Simulation summary

Calculations on an O atom (bonded to 1 In, 1 Ga and 1 Zn; 2.49 Å from the defect) at an O vacancy (charge +2; the missing O was bonded to 1 In, 1 Ga and 2 Zn; nearest metals Zn at 2.2 Å, In at 2.5 Å, Ga at 2.7 Å, Zn at 3.0 Å and In at 3.5 Å) in amorphous InGaZnO4 (cooled at 3 K/ps) with DFT (r2SCAN) (remark: not checked against measurements; a learned potential made the glass; includes a lasting rearrangement of the glass; without the cell's charged background, about 0.2 eV higher per unit of positive charge; with the core hole its sign may differ) yield an O 1s binding energy shift in the initial-state approximation, relative to the O mean in the pristine film of -0.01 eV and an initial-state ΔBE(O 1s) vs. the same atom without the defect of 0.22 eV.